Simulation summary

Sb_Al in Al3Sc [Pm-3m, No. 221] was studied in PBEsol (remark: not checked against measurements), where its defect formation energy relative to the lowest-energy Sb site at the Al-rich limit where a native defect becomes spontaneous equals 0.00 eV, its defect formation energy relative to the lowest-energy Sb site at the Sc-rich limit where a native defect becomes spontaneous equals 0.00 eV and its ΔE_f relative to the most stable Sb site (midpoint chemical potentials) equals 0.00 eV.